| formula | space group | functional | remark | result | experimental value |
|---|---|---|---|---|---|
| Na₃ScCr₂S₆ | C2/m | DFT (r2SCAN) | - | electron density-of-states effective mass 13 m₀; conduction band effective density of states N_c at 300 K 1.2e+21 per cm³; separation between the lowest conduction band and the next one of the same spin 0.01 eV; effective hole mass 6.9 m₀; effective hole mass for density of states calculations 10 m₀; valence-band effective DOS at 300 K 7.9e+20 per cm³ | - |
| PdAsSe₄ | P2/m | r²SCAN+rVV10 | metallic, and in good metals electrons carry most of the heat | Pugh ratio (K/G) 1.93; longitudinal sound velocity 3.36 km s⁻¹; transverse wave speed c_T 1.86 km s⁻¹; v_m 2.07 km s⁻¹; Debye temperature θ_D 220 K; κ_min 0.50 W m-1 K-1 | - |
| Ti₃NbS₆ | R3̄ | DFT (r2SCAN) | - | C11 159 GPa; C12 39.3 GPa; C13 58.1 GPa; C33 101 GPa; C44 70.0 GPa; C14 -0.6 GPa | - |
| beryl (Be₃Al₂Si₆O₁₈) | - | DFT (r2SCAN) | - | C11 313 GPa; C12 132 GPa; C13 124 GPa; C33 289 GPa; C44 65.7 GPa | C11 = 287.3 GPa (beryl, single crystal, 298 K, sample II), C12 = 128.9 GPa (hexagonal, single crystal, 298 K), C13 = 118.5 GPa (hexagonal, single crystal, 298 K), C33 = 265 GPa (beryl, single crystal, 298 K, sea green beryl), C44 = 65 GPa (beryl, single crystal, 298 K) |
| Y₂IrAuGa₄ | Amm2 | DFT (r2SCAN) | - | average interband contribution to Im(ε) in the 800–2500 nm range 25 | - |
| HfCo4B | P6/mmm | DFT (r2SCAN) | - | Hf 5d electron count per atom (filled states) 3.0; centroid of the occupied Hf 5d PDOS (E_F = 0) -2.97 eV; Co 3d electron count per atom (filled states) 7.8; centroid of the occupied Co 3d PDOS (E_F = 0) -2.64 eV; B 2p electron count per atom (filled states) 2.7; centroid of the occupied B 2p PDOS (E_F = 0) -4.66 eV | - |
| Ba₃GaAs | C2/m | r²SCAN+rVV10 | - | logarithmic volume derivative of the magnetic moment 0.80; modulus of hydrostatic compression 21.3 GPa | - |
| CsYBeSe₃ | Cmcm | r²SCAN+rVV10 shifted to the HSE06 gap | - | absorption threshold for vertical transitions at α = 1 μm⁻¹ 3.06 eV; calculated E_onset − E_g 0.13 eV; absorption threshold for vertical transitions at α = 10 μm⁻¹ 3.71 eV; direct contribution to the absorption coefficient at 589 nm 0.00 per μm; theoretical maximum power conversion efficiency of a 0.5 μm thick solar cell from direct absorption 3.6 % | - |